Simulation summary

- clean TiN(100), bis(ethylcyclopentadienyl)ruthenium adsorbed on a full inhibitor layer of acetic acid (bound by AcOH → C2H3O2* + ½ H2; 5.6 per nm²), less one molecule per cell,, supercell area of 1.78 nm²: r2SCAN+rVV10 (remark: its electronic state is in doubt) shortest adsorbate–surface C–Ti distance (C of the adsorbate, Ti of the surface) 2.99 Å, precursor Ru height above the top non-hydrogen atom of the undisturbed layer 0.9 Å, net charge of the adsorbed molecule by Bader charge analysis 0.02 e